Simulation summary

Calculations on the (11-20) surface of Zn3S2Se (P3m1) (5.8 Å film) with PBE+D3 yield a conduction band minimum below the vacuum level of 3.46 eV.